compound & symmetry & functional & result \\
\hline
Ni6Ge2H & Fm-3m & r2SCAN & states at the Fermi level per eV per atom of its element (Ni 3d) 0.42; states at the Fermi level per eV per atom of its element (Ge 4s) 0.005; states at the Fermi level per eV per atom of its element (Ge 4p) 0.31; states at the Fermi level per eV per atom of its element (H 1s) 0.016 \\
AuYSi & P63/mmc & r2SCAN & states at the Fermi level per eV per atom of its element (Y 4d) 0.85; states at the Fermi level per eV per atom of its element (Au 5d) 0.056; states at the Fermi level per eV per atom of its element (Si 3p) 0.18 \\
HfTi3Mn8 & P3m1 & r2SCAN & states at the Fermi level per eV per atom of its element (Hf 5d) 0.45; states at the Fermi level per eV per atom of its element (Ti 3d) 0.61; states at the Fermi level per eV per atom of its element (Mn 3d) 0.36 \\
InLa4Sb2 & I-42d & r2SCAN+rVV10 & states at the Fermi level per eV per atom of its element (La 5d) 1.21; states at the Fermi level per eV per atom of its element (La 4f) 0.088; states at the Fermi level per eV per atom of its element (In 5s) 0.010; states at the Fermi level per eV per atom of its element (In 5p) 0.26; states at the Fermi level per eV per atom of its element (Sb 5s) 0.011; states at the Fermi level per eV per atom of its element (Sb 5p) 0.090 \\
AuGeSe3 & C2/m & r2SCAN+rVV10 & states at the Fermi level per eV per atom of its element (Au 5d) 0.43; states at the Fermi level per eV per atom of its element (Ge 4s) 0.046; states at the Fermi level per eV per atom of its element (Ge 4p) 0.066; states at the Fermi level per eV per atom of its element (Se 4p) 0.43 \\
Co7Fe9 & Pm-3m & r2SCAN & states at the Fermi level per eV per atom of its element (Fe 3d) 0.15; states at the Fermi level per eV per atom of its element (Co 3d) 0.091 \\
SnAg2SbS4 & Pmn21 & r2SCAN+rVV10 & states at the Fermi level per eV per atom of its element (Ag 4d) 0.34; states at the Fermi level per eV per atom of its element (Sn 5s) 0.22; states at the Fermi level per eV per atom of its element (Sn 5p) 0.15; states at the Fermi level per eV per atom of its element (Sb 5s) 0.040; states at the Fermi level per eV per atom of its element (Sb 5p) 0.19; states at the Fermi level per eV per atom of its element (S 3p) 0.49 \\
RhCu6Au & P4/mmm & r2SCAN & states at the Fermi level per eV per atom of its element (Rh 4d) 1.00; states at the Fermi level per eV per atom of its element (Cu 3d) 0.18; states at the Fermi level per eV per atom of its element (Au 5d) 0.054 \\
Zn2CuPt2CoTi2 & P-4m2 & r2SCAN & states at the Fermi level per eV per atom of its element (Ti 3d) 1.06; states at the Fermi level per eV per atom of its element (Co 3d) 0.34; states at the Fermi level per eV per atom of its element (Pt 5d) 0.19; states at the Fermi level per eV per atom of its element (Cu 3d) 0.18; states at the Fermi level per eV per atom of its element (Zn 3d) 0.010 \\
La3CSb & Cmcm & r2SCAN+rVV10 & states at the Fermi level per eV per atom of its element (La 5d) 0.86; states at the Fermi level per eV per atom of its element (La 4f) 0.057; states at the Fermi level per eV per atom of its element (C 2p) 0.15; states at the Fermi level per eV per atom of its element (Sb 5s) 0.006; states at the Fermi level per eV per atom of its element (Sb 5p) 0.071 \\
Pd3SrO4 & Pm-3n & r2SCAN & states at the Fermi level per eV per atom of its element (Sr 4d) 0.004; states at the Fermi level per eV per atom of its element (Pd 4d) 0.27; states at the Fermi level per eV per atom of its element (O 2p) 0.052 \\
In3Zr4Y2N3 & C2/c & r2SCAN & states at the Fermi level per eV per atom of its element (Y 4d) 0.38; states at the Fermi level per eV per atom of its element (Zr 4d) 0.47; states at the Fermi level per eV per atom of its element (In 5s) 0.034; states at the Fermi level per eV per atom of its element (In 5p) 0.17; states at the Fermi level per eV per atom of its element (N 2p) 0.050 \\